First-principles data

Task: estimate the DFT-PBEsol result for Al5CuTa2 (P4/mmm, tetragonal).
Answer: elastic constant C33 255.9 GPa, elastic constant C44 97.96 GPa, Poisson's ratio (Hill average) 0.249, longitudinal speed of sound in a polycrystal 5.804 km/s, transverse speed of sound in a polycrystal 3.357 km/s and elastic Debye temperature 446.2 K

Task: estimate the DFT-r2SCAN result for Ag2PbSe2 (P-3m1, trigonal).
Answer: elastic constant C33 83.81 GPa, elastic constant C44 20.62 GPa, Poisson's ratio (Hill average) 0.356, longitudinal speed of sound in a polycrystal 3.231 km/s, transverse speed of sound in a polycrystal 1.528 km/s and elastic Debye temperature 175.9 K

Task: estimate the DFT-PBEsol result for Cu3In3S5Se (P31m, trigonal).
Answer: elastic constant C33 132.8 GPa, elastic constant C44 14.23 GPa, Poisson's ratio (Hill average) 0.368, longitudinal speed of sound in a polycrystal 4.397 km/s, transverse speed of sound in a polycrystal 2.012 km/s and elastic Debye temperature 243.5 K

Task: estimate the DFT-PBEsol result for Sc4ZrCu (P4/mmm).
Answer: elastic constant C33 102.3 GPa, elastic constant C44 47.67 GPa, Drude plasma energy (mean over directions) 3.002 eV, Drude plasma energy (in the basal plane) 3.305 eV, Drude plasma energy (along c) 2.279 eV and resistivity times mean free path, ρλ (mean over directions) 14.02 10⁻¹⁶ Ω m²

Task: estimate the rVV10 result for MoWSe2Te2 (P-6m2).
Answer: elastic constant C33 53.20 GPa, elastic constant C44 15.29 GPa and Poisson's ratio (Hill average) 0.229

Q: What does rVV10 give for As2F2O6Ti (P-3, trigonal)?
A: The elastic constant C33 is 33.72 GPa, the elastic constant C44 is 15.14 GPa and the Poisson's ratio (Hill average) is 0.205.

Task: estimate the DFT-HSE06 result for CoFeSi4 (I422, tetragonal).
Answer: elastic constant C33 404.1 GPa, elastic constant C44 116.4 GPa, highest zone-centre vibration of the computed cell 454.7 cm⁻¹, Poisson's ratio (Hill average) 0.250, longitudinal speed of sound in a polycrystal 8.393 km/s and transverse speed of sound in a polycrystal 4.844 km/s

Q: What does rVV10 give for HfMoS8Ti2 (P3m1, trigonal)?
A: The elastic constant C33 is 51.17 GPa, the elastic constant C44 is 14.35 GPa and the Poisson's ratio (Hill average) is 0.223.

Q: What does DFT-PBEsol give for V2W3Zr2 (R-3m, rhombohedral)?
A: The elastic constant C33 is 297.0 GPa, the elastic constant C44 is 55.45 GPa, the Poisson's ratio (Hill average) is 0.384, the longitudinal speed of sound in a polycrystal is 4.702 km/s, the transverse speed of sound in a polycrystal is 2.039 km/s and the elastic Debye temperature is 270.8 K.

Q: What does rVV10 give for Hf2PtS2Se4 (P3m1)?
A: The elastic constant C33 is 40.75 GPa, the elastic constant C44 is 13.20 GPa and the Poisson's ratio (Hill average) is 0.238.

Task: estimate the DFT-HSE06 result for CdLaSn (P6_3/mmc, hexagonal).
Answer: elastic constant C33 62.62 GPa, elastic constant C44 48.59 GPa, Poisson's ratio (Hill average) 0.244, longitudinal speed of sound in a polycrystal 3.788 km/s, transverse speed of sound in a polycrystal 2.203 km/s and elastic Debye temperature 240.4 K

Q: What does DFT-PBEsol give for Y4AuZn2Al (R-3m)?
A: The elastic constant C33 is 141.2 GPa, the elastic constant C44 is 31.96 GPa, the Poisson's ratio (Hill average) is 0.294, the longitudinal speed of sound in a polycrystal is 4.282 km/s, the transverse speed of sound in a polycrystal is 2.314 km/s and the elastic Debye temperature is 273.5 K.

Q: What does HSE06+D3(BJ) give for S6SnTaZr (P3m1, trigonal)?
A: The elastic constant C33 is 55.97 GPa, the elastic constant C44 is 17.54 GPa and the Poisson's ratio (Hill average) is 0.225.

Q: What does rVV10 give for Nb3SSe7W (P3m1, trigonal)?
A: The elastic constant C33 is 54.16 GPa, the elastic constant C44 is 5.17 GPa and the Poisson's ratio (Hill average) is 0.312.

Q: What does DFT-r2SCAN give for Ag2GeMgS4 (P-42m, tetragonal)?
A: The elastic constant C33 is 79.14 GPa, the elastic constant C44 is 23.58 GPa, the Poisson's ratio (Hill average) is 0.369, the longitudinal speed of sound in a polycrystal is 4.532 km/s, the transverse speed of sound in a polycrystal is 2.063 km/s and the elastic Debye temperature is 245.9 K.

Q: What does DFT-PBEsol give for In5N3P2 (R-3m, rhombohedral)?
A: The elastic constant C33 is 203.7 GPa, the elastic constant C44 is 63.77 GPa, the Poisson's ratio (Hill average) is 0.320, the longitudinal speed of sound in a polycrystal is 5.112 km/s, the transverse speed of sound in a polycrystal is 2.628 km/s and the elastic Debye temperature is 351.3 K.